Simulation summary

Formula & Case & Functional & Remark & Diameter of the widest opening once the most weakly held molecule is removed [Å] & Fraction of the surface covered by the molecules' van der Waals spheres & Diameter of the widest opening [Å] & Mean height of the molecules' top atoms above the surface [Å] \\
\hline
clean (100) surface of TiN & full inhibitor layer of butanal (bound by butanal → C4H7O* + ½ H2), 1.78 nm² surface unit cell, packing density 5.6 molecules/nm² & r2SCAN+rVV10 & - & 0.5 & 0.99 & 0.6 & 6.5 \\
clean ruthenium (0001) surface & full inhibitor layer of pyridine (bound by pyridine → pyridine*), 1.57 nm² surface unit cell, packing density 2.5 molecules/nm² & r2SCAN+rVV10 & - & 6.3 & 0.83 & 2.0 & 2.7 \\
amorphous Al$_2$O$_3$ surface with an OH density of 7.2 nm⁻² & full inhibitor layer of butanoic acid (bound by nPrCOOH + OH* → C4H7O2* + H2O), 1.11 nm² surface unit cell, packing density 4.5 molecules/nm² & r2SCAN+rVV10 & one patch of a glass that a learned potential made; the slab has a lower form & 3.8 & 0.96 & 1.0 & 4.4 \\
amorphous SiO$_2$ surface with an OH density of 4.1 nm⁻² & full inhibitor layer of (dimethylamino)dimethyl(3,3,3-trifluoropropyl)silane (bound by SiMe2(C2H4CF3)(NMe2) + H* → SiC5H10F3* + C2H7N), 1.45 nm² surface unit cell, packing density 2.1 molecules/nm² & r2SCAN+rVV10 & one patch of a glass that a learned potential made; the slab has a lower form & 5.6 & 0.83 & 3.3 & 4.1 \\